* silicon (Si) (Fd-3m, no. 227), periodically ordered alloy containing 1 As_Si per 8 Si lattice sites, neutral Si7As supercell, space group P-43m, (111)[11-2] shear, all other stress components relaxed: r2SCAN meta-GGA (remark: not checked against measurements; another distortion may set in much earlier; earlier instabilities weren't tested) ideal shear strength (first maximum of the true stress) 7.88 GPa, engineering shear strain γm corresponding to the stress maximum 45.5 %, solute-induced relative change in the ideal shear strength (ISS) of the host -16.7 %